First-principles data

formula & system & functional & remark & Fermi-contact hyperfine coupling a for silicon-29 [MHz] & b(²⁹Si) (A∥ = a + 2b) [MHz] \\
\hline
Si & $\mathrm{C_{i}}$ center, charge +1, spin 1/2, about C2v symmetry, nucleus: Si with 1 C at 1.85 Å and 3 Si at 2.34 to 2.45 Å, 1.85 Å from the atom with the most spin, mean of 2 alike & DD-PBE0 on HSE06 geometries & the isotropic part lacks core polarization & 24.1 & 0.58 \\